Mg₂NiO₆Sb (P2₁/m, monoclinic) by r²SCAN+U => net magnetic moment 0.10 μB per atom